Calculated properties

When Ge on Sb's site in kyawthuite (BiSbO4) (space group C2/c) is calculated with the study of a defect (r²SCAN, against HSE06's band edges), the formation energy of the defect with the Fermi level at mid-gap, under growth conditions that favour it is 1.19 eV. When interstitial H in Sr2RhTaO6 (space group P2_1/c) is calculated with the study of a defect (r²SCAN+rVV10, against HSE06's band edges, with one trapped carrier's self-interaction removed), the formation energy of the defect with the Fermi level at mid-gap, under growth conditions that favour it is 1.51 eV. When Sb incorporated on the Te sublattice in KNdTe2 (space group R-3m) is calculated with the study of a defect (r²SCAN+rVV10, against HSE06's band edges, with one trapped carrier's self-interaction removed), the formation energy of the defect with the Fermi level at mid-gap, under growth conditions that favour it is 0.91 eV. We ran the study of a defect (r²SCAN, against HSE06's band edges) on interstitial H in Au2Re3Se6 (space group C2/c) and found that its formation energy of the defect with the Fermi level at mid-gap, under growth conditions that favour it is 1.45 eV and its defect formation energy of interstitial hydrogen in the +1 charge state for E_F at the top of the valence band is 0.85 eV. When P on S's site in Rb2Pd3S4 (space group Fmmm) is calculated with the study of a defect (r²SCAN, against HSE06's band edges), the formation energy of the defect with the Fermi level at mid-gap, under growth conditions that favour it is 1.58 eV. When Sb on Te's site in K2ZnTe2 (space group Ibam) is calculated with the study of a defect (r²SCAN+rVV10, against HSE06's band edges), the formation energy of the defect with the Fermi level at mid-gap, under growth conditions that favour it is 0.74 eV. We ran the study of a defect (r²SCAN+rVV10, against HSE06's band edges) on interstitial H in Cs2KRhF6 (space group Fm-3m) and found that its formation energy of the defect with the Fermi level at mid-gap, under growth conditions that favour it is 2.44 eV and its defect formation energy of interstitial hydrogen in the +1 charge state for E_F at the top of the valence band is -0.01 eV. When interstitial H in SrCu2GeSe4 (space group Ama2) is calculated with the study of a defect (r²SCAN+rVV10, against HSE06's band edges), the formation energy of the defect with the Fermi level at mid-gap, under growth conditions that favour it is 1.80 eV and the defect formation energy of interstitial hydrogen in the +1 charge state for E_F at the top of the valence band is 1.02 eV. We ran the study of a defect (r²SCAN+rVV10, against HSE06's band edges) on interstitial H in RbPbBr3 (space group Pnma) and found that its formation energy of the defect with the Fermi level at mid-gap, under growth conditions that favour it is 2.15 eV and its defect formation energy of interstitial hydrogen in the +1 charge state for E_F at the top of the valence band is 0.79 eV. When interstitial H in CdBrCl (space group Pna2_1) is calculated with the study of a defect (r²SCAN+rVV10, against HSE06's band edges), the formation energy of the defect with the Fermi level at mid-gap, under growth conditions that favour it is 0.71 eV. We ran the study of a defect (r²SCAN+rVV10, against HSE06's band edges) on interstitial H in PbInBr3 (space group Cmcm) and found that its formation energy of the defect with the Fermi level at mid-gap, under growth conditions that favour it is 1.81 eV and its defect formation energy of the +1 hydrogen interstitial at the valence band edge with respect to gaseous H2 is 0.50 eV. We ran the study of a defect (r²SCAN+rVV10, against HSE06's band edges) on interstitial H in AgPo2I (space group P2_1/c) and found that its formation energy of the defect with the Fermi level at mid-gap, under growth conditions that favour it is 1.90 eV. We ran the study of a defect (r²SCAN+rVV10, against HSE06's band edges) on As on Se's site in Rb2GeSe3 (space group C2/m) and found that its formation energy of the defect with the Fermi level at mid-gap, under growth conditions that favour it is 1.07 eV. We ran the study of a defect (r²SCAN+rVV10, against HSE06's band edges, with one trapped carrier's self-interaction removed) on interstitial H in Ca2BiF (space group P21/c) and found that its formation energy of the defect with the Fermi level at mid-gap, under growth conditions that favour it is 0.78 eV. When interstitial H in K3AsSe4 (space group R3c) is calculated with the study of a defect (r²SCAN+rVV10, against HSE06's band edges), the formation energy of the defect with the Fermi level at mid-gap, under growth conditions that favour it is 1.38 eV. We ran the study of a defect (r²SCAN, against HSE06's band edges) on P on S's site in LaBS3 (space group Pna21) and found that its formation energy of the defect with the Fermi level at mid-gap, under growth conditions that favour it is 2.13 eV.